First-principles data

Calculations on Ca2TiNbO6 (space group P21/c, #14) (start: PBEsol) with G0W0 from PBEsol yield a G0W0 quasiparticle weight at the Fermi level (PBEsol starting point) of 0.58, a reduction in band dispersion at EF by G₀W₀ corrections to PBEsol of 9 % and a PBEsol+G0W0 occupied QP bandwidth of 0.52 eV.

Calculations on TlSb2O6 (space group P-31m, #162) (start: PBEsol) with G0W0 from PBEsol yield a G0W0 quasiparticle weight at the Fermi level (PBEsol starting point) of 0.58, a reduction in band dispersion at EF by G₀W₀ corrections to PBEsol of -9 % and a PBEsol+G0W0 occupied QP bandwidth of 11.67 eV.

With G0W0 from PBEsol, we obtain for Ba2BiCdO6 (space group Fm-3m, #225) (start: PBEsol) a G0W0 quasiparticle weight at the Fermi level (PBEsol starting point) of 0.53, a reduction in band dispersion at EF by G₀W₀ corrections to PBEsol of -4 % and a PBEsol+G0W0 occupied QP bandwidth of 7.14 eV.